formula  symmetry  case  theory  remark  result
KNiO2  I-42d, #122  -  PET-OMat-S (machine-learned potential)  -  min. optical phonon freq. at Γ (imag. as negative) 97.91 1/cm
Sr3Mg3N4  P2/m  -  DFT (PBE)  -  formation energy per atom -0.53 eV atom⁻¹
K5CuSb2  R-3m, #166  -  r2SCAN+D3(BJ)-ATM  -  min. optical phonon freq. at Γ (imag. as negative) 38.94 1/cm; average high-frequency dielectric constant 5.734; long-wavelength refractive index n∞ averaged over polarisation directions 2.394
RuCu2Al  R-3m, #166  -  PET-OMat-S (machine-learned potential)  -  min. optical phonon freq. at Γ (imag. as negative) 92.41 1/cm
WTaSe3Te  P3m1, #156  -2.4% [11-20] uniaxial strain, lateral dimensions fixed  PBE+D3(BJ)  -  average nearest-neighbor distance 2.587 angstrom; shortest Se–neighbor distance in the first coordination shell 2.541 angstrom; longest Se bond length in the first coordination shell 2.574 angstrom
Sc2BN3  P-3m1  -  DFT (PBE)  doubtful: the gap is so narrow that the bands may be crossed or inverted  calculated Eg^dir 1.640 eV
RuIrNiCu  Pmm2, #25  uniaxial [100] strain of -1%  DFT (PBE)  doubtful  ⟨ε⊥⟩ 0.281 %
Sc5GaN6  P2/m  -  DFT (PBEsol)  -  atomic volume 10.9 Å^3/atom
Hf2N (dihafnium nitride)  P4_2/mnm, #136  (001) plane strained biaxially by +2.25%, remaining dimensions unchanged  DFT (PBE)  -  density of electronic states g(E) within roughly 0.2 eV on either side of the Fermi level 0.419 states/eV per atom
Sc3GaN4  Fmmm, #69  -  HSE06 hybrid DFT  doubtful: it includes the strain energy of another functional's geometry  relative energy E_rel (reference: Pmmm ordering) 5.236 meV/atom
NaLiMn4O8  Pmmn, #59  -  PBE+U  -  unit-cell parameter a 5.785 angstrom; b-axis length 11.07 angstrom; lattice parameter c 5.274 angstrom
Pb2TiRuO6  I4/m  -  DFT (PBEsol)  doubtful: it includes the strain energy of another functional's geometry  formation energy per atom -1.73 eV atom⁻¹
InI (indium monoiodide)  -  isolated sheet, ΔL/L0 = +1% along the in-plane direction orthogonal to a shortest lattice vector, other dimensions clamped  HSE06 hybrid DFT  -  electron affinity (EA) 2.53 eV
TaReSe4  P-6m2, #187  external pressure of 1 GPa  DFT (PBE)  -  density of electronic states g(E) within roughly 0.2 eV on either side of the Fermi level 0.785 states/eV per atom
Cd3Zn3SSe5  P3m1  -  MACE-MPA-0+D3(BJ) (machine-learned potential)  -  min. optical phonon freq. at Γ (imag. as negative) 19.99 1/cm
Sr3Co2O5Cl2  I4/mmm  -  DFT (PBEsol)  doubtful  magnetic moment per atom 0.25 Bohr magnetons per atom